Calculated properties

## AlFe₆Ga₂ in C2/m
r2SCAN meta-GGA results
shear modulus G: 65 GPa
modulus of elasticity in tension: 170 GPa

## Al₂BaSe₂Te₂ in Cccm
r²SCAN+rVV10 results
shear modulus G: 15 GPa
modulus of elasticity in tension: 38 GPa